## HfC (hafnium(IV) carbide) [Fm-3m], Pt solute, rich limits set by the pure elements or spontaneous vacancies, ignoring other compounds
RPBE on r2SCAN geometries results
remark: the same calculation in r2SCAN missed its lab check; this route is in doubt
activation energy for Hf-vacancy-mediated diffusion at equilibrium under Hf-rich conditions, referenced to the most stable site: 12.46 eV
equilibrium activation energy for diffusion by the Hf vacancy mechanism, relative to its most stable site (C-rich limit): 9.87 eV

## HfN (hafnium(III) nitride) [Fm-3m], Be solute, rich limits set by the pure elements or spontaneous vacancies, ignoring other compounds
PBEsol on r2SCAN geometries results
remark: the same calculation in r2SCAN missed its lab check
activation energy for Hf-vacancy-mediated diffusion at equilibrium under Hf-rich conditions, referenced to the most stable site: 6.14 eV
equilibrium activation energy for diffusion by the N vacancy mechanism, relative to its most stable site (Hf-rich limit): 3.77 eV
equilibrium activation energy for diffusion by the Hf vacancy mechanism, relative to its most stable site (N-rich limit): 3.26 eV
activation energy for N-vacancy-mediated diffusion at equilibrium under N-rich conditions, referenced to the most stable site: 8.47 eV

## HfB2 (hafnium diboride) [P6/mmm], Nb solute, rich limits set by the pure elements or spontaneous vacancies, ignoring other compounds
RPBE on r2SCAN geometries results
remark: the same calculation in r2SCAN missed its lab check; may not be converged with the cell's size; this route is in doubt
activation energy for Hf-vacancy-mediated diffusion at equilibrium under Hf-rich conditions, referenced to the most stable site: 10.82 eV
equilibrium activation energy for diffusion by the Hf vacancy mechanism, relative to its most stable site (B-rich limit): 7.88 eV